compound & space group & method & result \\
\hline
monoclinic Cs4LaI7 & C2/m & r²SCAN+rVV10 & centroid of the occupied I 5p PDOS (E_VBM = 0) -1.13 eV \\
orthorhombic RbK2AuO2 & Pnnm & r²SCAN & bulk modulus B 25.2 GPa \\
orthorhombic Na2Ba3Pd & Cmmm & r²SCAN & C_abs/V of a small sphere in water (400–700 nm) 56 μm²/μm³; C_abs/V of a small sphere in water (700–1350 nm) 8.0 μm²/μm³ \\
Ba2BiSe4 & Pbam & r²SCAN+rVV10 & orbital-resolved DOS at EF for Ba 5d (eV⁻¹ per Ba atom) 0.13; orbital-resolved DOS at EF for Bi 6s (eV⁻¹ per Bi atom) 0.43; orbital-resolved DOS at EF for Bi 6p (eV⁻¹ per Bi atom) 0.067; orbital-resolved DOS at EF for Se 4p (eV⁻¹ per Se atom) 0.93 \\
SrCa(SO4)2 & P-3m1 & r²SCAN & electron band mass 0.72 m0 \\
CuAmCl6 & C2/m & r²SCAN+rVV10 & magnetization 0.23 T \\
orthorhombic CuSbOTe & Pbcm & r²SCAN & number of 2p electrons per oxygen atom in filled states 4.9; EF-referenced center of mass of the occupied O 2p partial DOS -5.72 eV; number of 5s electrons per tellurium atom in filled states 1.8; EF-referenced center of mass of the occupied Te 5s partial DOS -11.82 eV; number of 5p electrons per tellurium atom in filled states 4.6; EF-referenced center of mass of the occupied Te 5p partial DOS -3.37 eV \\
orthorhombic Ti4MnPt5 & Pmmm & r²SCAN & Ti-projected spin moment magnitude from a calculation with spin-orbit coupling 0.60 Bohr magnetons; Mn-projected spin moment magnitude from a calculation with spin-orbit coupling 3.95 Bohr magnetons; net spin moment μS from a spin-orbit calculation 1.33 μB per formula unit \\
orthorhombic Y3RhPt2Zn2Sn & Amm2 & r²SCAN & nearest-neighbour bond length d(Rh–Zn) 2.65 Å; nearest-neighbour bond length d(Rh–Sn) 2.67 Å; nearest-neighbour bond length d(Pt–Zn) 2.79 Å; nearest-neighbour bond length d(Y–Rh) 2.82 Å; nearest-neighbour bond length d(Y–Pt) 2.92 Å \\
C8H14O10 & P21/c & r²SCAN+rVV10 & b-axis hole mass mh,b 12 m0; effective mass of holes at 6° to the bc-plane normal 18 m0; m* of holes at 6° from the c-axis 24 m0 \\
hexagonal Ti2BiAs & P63/mmc & r²SCAN & DOS at the Fermi level (SOC included) 0.39 per eV per atom \\
Sr8MgIn2 & Immm & r²SCAN & plasma frequency 1.87 eV; rms band velocity at the Fermi level 3.43 ×10⁵ m/s; λ × ρ0 52.4 ×10⁻¹⁶ Ω m²; lowest Drude plasma frequency 1.73 eV; largest principal plasma frequency 1.93 eV; figure of merit ρλ along the optimal transport axis 49.6 ×10⁻¹⁶ Ω m² \\
monoclinic TiTaSe4 & C2/m & r²SCAN+rVV10 & volume per atom 22.1 A^3/atom \\
monoclinic CaAgZn11 & C2/m & r²SCAN & orbital-resolved DOS at EF for Ca 3d (eV⁻¹ per Ca atom) 0.85; orbital-resolved DOS at EF for Ag 4d (eV⁻¹ per Ag atom) 0.054; orbital-resolved DOS at EF for Zn 3d (eV⁻¹ per Zn atom) 0.008 \\
orthorhombic Pb2NiPaS5 & Cmc21 & r²SCAN & enthalpy of formation -1.04 eV per atom \\
trigonal La2Au4GeBi & P-3m1 & r²SCAN & color coordinate L* 76; CIELAB a* 6; color parameter b* -1; colour coordinate C* (CIELAB) 6 \\
trigonal SrUNbO6 & P-31c & r²SCAN+U & density-of-states mass of conduction electrons 14 m0; Nc at 300 K 1.2e+21 cm⁻³; gap to the next-higher conduction band in the same spin channel 0.00 eV; opposite-spin CB edge relative to the overall CB minimum 0.23 eV; DOS effective mass m*_DOS (holes) 30 m0; hole effective density of states (Nv) at 300 K 4.1e+21 cm⁻³ \\
rhombohedral SrAu6Ge3 & R3 & r²SCAN & C_abs/V of a small sphere in water (400–700 nm) 16 μm²/μm³; C_abs/V of a small sphere in water (700–1350 nm) 5.2 μm²/μm³ \\
monoclinic Ba2Pd6GaSi & C2/m & r²SCAN & volume per atom 21.4 A^3/atom \\
triclinic Fe3Al3Si2 & P-1 & r²SCAN & mean Fe Bader volume 17.0 Å³; mean Al Bader volume 6.7 Å³; mean Si Bader volume 14.4 Å³ \\
triclinic Ag3AuTe2 & P-1 & r²SCAN+rVV10 & mean Ag Bader volume 19.1 Å³; mean Au Bader volume 21.8 Å³; mean Te Bader volume 30.2 Å³ \\
monoclinic Ba2CuWO6 & C2/m & HSE06 & max. abs. magnetic moment per Cu atom (within atomic spheres) 0.74 Bohr magnetons \\
monoclinic RbSnP2S7 & C2 & r²SCAN+rVV10 & number of 3p electrons per sulfur atom in filled states 4.5; centroid of the occupied S 3p PDOS (E_VBM = 0) -3.57 eV \\
monoclinic Zn5GaAl6 & P2/m & r²SCAN & mean net atomic charge of Zn from Bader analysis -0.44 e; mean net atomic charge of Ga from Bader analysis -0.70 e; mean net atomic charge of Al from Bader analysis 0.48 e \\